Task: estimate the r2SCAN+rVV10 result for a gain peak (mostly the O-H stretch of hydrogen-bonded OH bonded to two Al and Ru; the lower in wavenumber of 2 such) in the infrared difference spectrum (after less before, reacting groups only, field normal to the surface, 20 cm-1 line width) of the step O-H* + Ru(EtCp)2 → O-Ru(EtCp)* + EtCpH on hydroxylated (0001) surface of α-Al2O3 at a bridging OH coverage of 15.3 nm⁻² (1.4 nm² cell) (remark: such values missed their lab check in r2SCAN+rVV10; the product may have lower forms).
Answer: harmonic wavenumber 3508 cm⁻¹

Task: estimate the r²SCAN result for Zn migration by the interstitial mechanism in Ti2AlN (space group P63/mmc).
Answer: local magnetic moment on Zn in the transition state 0 μB, saddle-point relaxation volume 11.2 Å^3, nearest zinc-aluminum distance at the transition state 2.22 Å and nearest zinc-titanium distance at the transition state 2.54 Å

Q: What does r²SCAN give for copper substituting for aluminum (Cu_Al) in zinc-blende AlAs (space group F-43m, cubic) (in its lowest form at each charge) (remark: not checked against measurements)?
A: The lowest eigenvalue of the elastic dipole tensor in charge state -1, with the Fermi level at the VBM (positive for lattice expansion) is -4.7 eV, the intermediate principal component of the defect elastic dipole in charge state -1, Fermi energy at the valence-band maximum, positive for a defect that expands the host is -0.2 eV and the P_max(q = -1, EF = E_VBM), largest eigenvalue of the elastic dipole tensor (positive = expansion) is -0.2 eV.

Task: estimate the r²SCAN result for boundary diffusion of Mn in fcc Cu along the Σ11 (332)[1-10] symmetric tilt boundary (remark: this method missed its lab check).
Answer: segregation energy from the Cu lattice interior, most stable bulk site as reference (negative = stable segregation) -0.25 eV

Q: What does r²SCAN give for Au on Ga's site in zinc-blende GaAs (space group F-43m) (neutral, 2 unpaired electrons) (remark: rough, as its electronic state depends on the k-points)?
A: The distance of the gold atom from its nominal lattice position is 0.08 Å.

Q: What does r²SCAN give for a Ga atom (bonded to 4 O; 3.81 Å from the defect) at an O vacancy with one H 2.0 Å away (charge -1; as H on metal; the missing O was bonded to 3 Ga; the metals nearest to the vacant site are Ga at 1.2 Å, Ga at 1.5 Å, Ga at 2.9 Å, Ga at 3.3 Å and Ga at 3.5 Å) in gallium zinc oxide (amorphous, 5 Ga per 1 Zn) (remark: such values missed their lab check; a learned potential made the glass; metals trap two of the electrons; includes a lasting rearrangement of the glass)?
A: The ⁷¹Ga NMR quadrupolar coupling parameter C_Q is 12.2 MHz and the asymmetry ηQ of the quadrupole coupling tensor is 0.53.

Task: estimate the rev-vdW-DF2 result for an ordered monolayer of the phosphonic acid C2H7O3P (R-PO(OH)2 → RPO3H* + ½ H2, R = ethyl) on bare Ag(111) substrate (4.63 molecules per nm², 1 per cell).
Answer: mean number of surface anchoring bonds 3 per molecule and average length of the bonds between the molecule's oxygen and surface silver 2.35 Å

Q: What does r²SCAN give for interstitial O next to interstitial O in HfZrO4 (space group Pc) (polar orthorhombic phase, Hf and Zr in alternate (001) planes, charge 0, at a 3-fold site of O, C1 symmetry, atom: the other of the defect's two O, with 1 O, 2 Zr and 1 Hf as neighbours) (remark: the structure may be metastable in r2SCAN)?
A: The on-site force constant along the stiffest axis (all other atoms fixed) is 28.7 eV/Å², the on-site force constant along the intermediate principal axis (all other atoms fixed) is 17.2 eV/Å² and the minimum principal value of the onsite force-constant tensor Φii (all other atoms clamped) is 5.25 eV/Å².

Task: estimate the HSE result for interstitial H in amorphous In-Zn oxide (In:Zn = 1:2) (156-atom sample no. 6, Fermi level at the conduction band minimum, against ½H2) (remark: a learned potential made the glass; not checked against measurements; includes a lasting rearrangement of the glass).
Answer: minimum formation energy across sites in the -1 charge state (O–H configuration with two electrons trapped nearby) 0.61 eV

Task: estimate the LAK on r2SCAN geometries result for a Zn atom (bonded to 4 O; 2.67 Å from the defect) at interstitial H (charge +1; as a hydroxyl; nearest metals Ga at 2.4 Å, In at 2.5 Å, In at 2.5 Å, Zn at 2.7 Å and Ga at 2.9 Å) in non-crystalline In–Ga–Zn oxide with [In]:[Ga]:[Zn] = 1:3:2 (remark: such values missed their lab check; a learned potential made the glass).
Answer: ⁶⁷Zn C_Q 20.4 MHz

Q: What does r2SCAN+rVV10 give for tetragonal (P42/nmc) ZrO2 with Ge on 6.25% of the cation sites and Ce on 6.25% of the cation sites (stress-free, one quasi-random Zr28Ge2Ce2O64 cell)?
A: The effective coordination number of Ge is 4.0, the average length of bonds to Ge is 1.791 Å, the effective coordination number of Zr is 6.9, the average length of bonds to Zr is 2.160 Å, the effective coordination number of Ce is 7.8 and the average length of bonds to Ce is 2.304 Å.

Q: What does rev-vdW-DF2 give for the reaction Hf(cyclo[CCHCHCHCH])(CH3)2(Cp)* → Hf(CH3)2(Cp)* + cyclo[CCHCHCHCH]* on Hf/N-terminated HfN(100) (remark: this method puts whole depositions too far uphill)?
A: The reaction energy at infinite separation of the adsorbed species is 0.36 eV.

Q: What does RPBE + transition-state theory with a kT/h prefactor give for a Si dangling bond back-bonded to three O atoms near the SiO2/Si(110) interface (4.3 Å into the amorphous SiO2 from interface 2, total charge 0, reaction: Si• + NH3 → Si-NH2 + H) (remark: one path at one site in one model; the bonds that change differ from those named; not checked against measurements)?
A: The log10 of the ZPE-corrected reverse rate constant in s⁻¹ at 125 °C is 10.7 and the log10 of the ZPE-corrected reverse rate constant in s⁻¹ at 400 °C is 11.8.

Q: What does HSE06-D3(BJ)//r2SCAN+rVV10 give for the etch step (*N)2(*NH)SiH + HCl(g) → (*N)(*NH)SiHCl + *NH (HCl breaking the Si-N back bond (to *N)) on β-Si3N4(0001) with 6.0 Si-H and 6.0 NH per 100 Å² (1.50 nm² cell)?
A: The calculated thin-slab energy gap before the reaction step, taking surface states into account is 4.92 eV, the pre-reaction highest occupied energy level of the slab with respect to vacuum is -5.74 eV, the lowest unoccupied level of the slab relative to the vacuum level before reaction is -0.82 eV, the calculated Eg of the thin slab at the TS, surface states included is 4.96 eV and the calculated gap between the highest occupied and lowest unoccupied levels of the thin slab with adsorbed products, including surface states is 4.96 eV.

Q: What does r²SCAN give for an In atom (bonded to 5 O and 1 H; to 6 O without the defect; 2.01 Å from the defect) at an O vacancy holding one H (charge +1; as H on metal; the missing O was bonded to 1 In and 2 Ga; nearest metals Ga at 1.9 Å, In at 2.3 Å, Ga at 2.5 Å, Ga at 2.8 Å and Ga at 3.5 Å) in indium gallium oxide (amorphous, 1 In per 2 Ga) (remark: not checked against measurements; a learned potential made the glass; without the cell's charged background, about 0.2 eV higher per unit of positive charge; with the core hole its sign may differ)?
A: The ΔEB(In 1s, initial state) with respect to the pristine-film In average is -0.34 eV and the In 1s binding energy shift in the initial-state approximation, relative to the same atom without the defect is 0.31 eV.

Q: What does HISS give for chlorine incorporated in place of oxygen in an amorphous oxide of In, Ga and Zn in the atomic ratio 5:1:3 (remark: a learned potential made the glass; not checked against measurements; a lower hop is often missed; one hop doesn't show how mobile it is)?
A: The spread (standard deviation) across sites of the lowest one-hop diffusion barrier of Cl, charge +1 is 0.85 eV.

Q: What does r2SCAN with HSE06 band edges give for an iron interstitial (Fe_i) in rhombohedral LaAlO3 (space group R-3c, rhombohedral) (remark: a lower state may be missing)?
A: The ZPL energy for hole capture by the +1 charge state is 2.85 eV, the dFC (hole capture, initial charge state +1) is 0.85 eV, the average phonon energy ⟨ħω⟩ for hole trapping at a defect of charge +1 is 61 meV, the S (Huang–Rhys, lower bound) for h⁺ capture at q = +1 is 14.0, the classical barrier height Eb for nonradiative h⁺ capture at q = +1 is 1.17 eV and the emission linewidth at 300 K for hole capture by the +1 charge state is 0.59 eV.

Task: estimate the one-shot HSE06 on r2SCAN+rVV10 orbitals and geometries result for an unsupported (-111) nanosheet comprising 6 cationic layers of m-ZrO2 (P21/c) (bare, doped with 1 Zn for Zr and 1 O vacancy per 44 Å² cell, dopants in the outermost cation layer) (remark: not checked against measurements; the k-mesh can miss a band edge).
Answer: ionisation energy I for the face near the dopant sites 7.68 eV, energy from the valence band maximum to the vacuum level at the far face 7.59 eV, surface electron affinity on the side of the slab closer to the dopants 2.58 eV, χ (surface far from the dopants) 2.49 eV and calculated band gap (counting any surface states) 5.10 eV

Q: What does CCSD(T)//ωB97X-D3(BJ) give for the gas-phase dissociative ionization e⁻ + NiCpF → NiF + Cp⁺ + 2 e⁻ (remark: not checked against measurements)?
A: The thermochemical threshold at 0 K is 12.42 eV.

Q: What does r2SCAN with HSE06 band edges give for Ta on Zn's site in Zn4SeS3 (space group P-43m) (an ordered alloy) (remark: such peaks were too low in GaN)?
A: The PL peak position for radiative electron capture by the +2 charge state is 1.55 eV.

Q: What does r²SCAN give for Ga-site Ni at an a-type TED in Ga1 N1 (space group P63mc, hexagonal) (Burgers vector 1/3⟨11-20⟩, line along [0001], glide plane (1-100), core structure: 8 ring, one defect per 10.4 Å of line) (remark: this method missed its lab check in Si; the clean core has a lower form, which was corrected for)?
A: The binding energy to the dislocation (positive = attractive) at a Fermi level 0.5 eV above the VBM is 0.88 eV and the binding energy to the dislocation (positive = attractive) at a Fermi level 2.03 eV above the VBM is 1.26 eV.

Task: estimate the GGA-PBEsol result for HfO2 (polar orthorhombic, No. 29) doped with Al and Nb on 6.25% and 6.25% of the cation sites respectively ((001) film at -2% biaxial strain, one quasi-random Hf28Al2Nb2O64 cell, lowest unconstrained path found for polarization reversal in 32 formula units) (remark: not checked against measurements; the path passes a structure below both polar states).
Answer: transition-state energy for polarization switching, relative to the initial polar state 30.4 meV per formula unit

Task: estimate the PBEsol ΔSCF on r2SCAN+rVV10 geometries result for a Ta atom (in Cl4Ta; bonded to 4 Cl, and to 3 Pt of the surface) of the adsorbed product of the step TaCl5 → TaCl4* + Cl* on adsorbate-free Pt(111) (coverage 0.94 per nm²) (remark: its lab check passed, but had no case like this; the program warned about the relaxation's electronic state; its calibration, in a metal, may not carry over; the product may have lower forms; less sure for a transition metal in a compound).
Answer: binding energy of the Ta 4f7/2 photoemission line (zero at the Fermi level, calibrated using one measured line) 24.40 eV

Q: What does PBEsol ΔSCF on r2SCAN+rVV10 geometries give for a surface Zn atom (bonded to 3 O, and to Cl of the adsorbate; 0.1 Å above the adsorbate-free surface's top heavy atom; one of 3 alike) beside reacted MoO2Cl2 (split into ClMoO2 (on O and Zn) and Cl (on Zn)) on clean (10-10) surface of wurtzite ZnO (coverage 0.75 per nm²) (remark: its lab check passed, but had no case like this; its calibration, in a metal, may not carry over; other products may be lower)?
A: The BE(Zn 2p3/2) relative to E_vac of the surface prior to adsorption (single-line experimental calibration) is 1026.59 eV.